## CH₃N(CH₃)CH₂C(CH₂)O* → CH₃N(CH₃)CHC(CH₂)O* + H* on Cu(111)
RPBE//rev-vdW-DF2 results
reaction barrier measured from the adsorbed reactant: 0.67 eV

## the reaction cyclo[CH2CH2CHCHCH]* → CpH* + H* on Al-terminated Al3Ta(110)
RPBE//rev-vdW-DF2 results
reaction barrier measured from the adsorbed reactant: 1.42 eV

## reaction PF* → F* + P* on Mo/N-terminated β-Mo2N(001)
optB88-vdW//rev-vdW-DF2 results
remark: the same calculation in rev-vdW-DF2 missed its lab check; the saddle is mainly another motion than the bond's breaking
reaction barrier measured from the adsorbed reactant: 0.40 eV

## CH₃CH₂O* → CH₃CHO* + H* on W(110)
RPBE//rev-vdW-DF2 results
reaction barrier measured from the adsorbed reactant: 0.93 eV

## surface decomposition of SiCl₃I* to SiCl₃* + I* on the Si termination of tetragonal-phase MoSi₂(112)
r²SCAN+rVV10//rev-vdW-DF2 results
remark: the same calculation in rev-vdW-DF2 missed its lab check
reaction barrier measured from the adsorbed reactant: 0.50 eV
TS energy vs. gas-phase reactant: -0.04 eV

## CH₃C(CH₂)CH₃(a) → CH₃C(CH₂)CH₂(a) + H(a) on the Al-terminated (001) face of θ-CuAl₂
rev-vdW-DF2 results
remark: this method missed its lab check
reaction barrier measured from the adsorbed reactant: 1.17 eV
TS energy vs. gas-phase reactant: 0.20 eV

## CH₃CO* → CH₃C* + O* on Ru(0001)
optB88-vdW//rev-vdW-DF2 results
remark: the same calculation in rev-vdW-DF2 missed its lab check
reaction barrier measured from the adsorbed reactant: 0.85 eV

## the reaction CH3C(CH)NCHCHN* → CH3C(C)NCHCHN* + H* on Al/Ni-terminated NiAl(110)
r²SCAN+rVV10//rev-vdW-DF2 results
remark: the same calculation in rev-vdW-DF2 missed its lab check
reaction barrier measured from the adsorbed reactant: 0.80 eV

## NiSi(111), Ni/Si-terminated: cyclo[C(CCH₃)CCHCHCH]* → cyclo[C(CCH₂)CCHCHCH]* + H*
RPBE//rev-vdW-DF2 results
reaction barrier measured from the adsorbed reactant: 1.25 eV

## reaction Al(C2H5)(Cp)* → Al(C2H5)* + (Cp)* on Al/Ir-terminated IrAl(110)
rev-vdW-DF2 results
remark: this method missed its lab check; the barrier may be too low, as DFT didn't follow the whole path
reaction barrier measured from the adsorbed reactant: 1.24 eV

## reaction CCHCHCHC* → CHCHCHC* + C* on Si-terminated ZrSi2(021) (axes c < a < b)
RPBE//rev-vdW-DF2 results
reaction barrier measured from the adsorbed reactant: 0.98 eV

## the reaction Mo(PF3)3* → Mo(PF3)2* + PF3* on Si-terminated Mo3Si(110)
RPBE//rev-vdW-DF2 results
reaction barrier measured from the adsorbed reactant: 1.14 eV

## decomposition of surface-bound Al(N(CH₃)₂)(Me-amd) to adsorbed Al(N(CH₃)₂) and adsorbed N,N'-dimethylacetamidinate on the Al/Co-terminated (110) face of CoAl, Me-amd: N,N'-dimethylacetamidinate
optB88-vdW//rev-vdW-DF2 results
remark: the same calculation in rev-vdW-DF2 missed its lab check
reaction barrier measured from the adsorbed reactant: 0.70 eV

## the reaction N2O* → N2* + O* on Ir(111)
r²SCAN+rVV10//rev-vdW-DF2 results
remark: the same calculation in rev-vdW-DF2 missed its lab check
reaction barrier measured from the adsorbed reactant: 0.05 eV
TS energy vs. gas-phase reactant: -0.70 eV

## CH₃NC* → CH₂NC* + H* on Mo(110)
optB88-vdW//rev-vdW-DF2 results
remark: the same calculation in rev-vdW-DF2 missed its lab check
reaction barrier measured from the adsorbed reactant: 1.02 eV

## reaction Si(CH3)(N(C(CH3)(NCH3))(CH3))* → SiN(C(CH3)(NCH3))(CH3)* + CH3* on Co(0001)
rev-vdW-DF2 results
remark: this method missed its lab check
reaction barrier measured from the adsorbed reactant: 1.25 eV